Computed values

compound & case & functional & remark & result \\
\hline
a-InGaZnO4 at a low density of 5.53 g/cm³ & O atom (bonded to 2 In and 2 Zn at 2.02 to 2.19 Å), defect-free, melt-quenched sample 7 & r2SCAN & such values missed their lab check; a learned potential made the glass & ¹⁷O NMR quadrupolar coupling parameter C_Q 1.45 MHz; quadrupolar asymmetry parameter η_Q 0.32 \\
reorganized amorphous Si3N4 surface with NH2 and NH terminations after displacement of 3.4 NH2 nm⁻² by Br & 1.16 nm^2 surface supercell & RPBE//r2SCAN+rVV10 & a rebuilt layer, which a real surface needn't reach; one patch of a glass that a learned potential made & shift of the vacuum level from the unmodified surface, relative to the potential deep in the slab 1.15 eV \\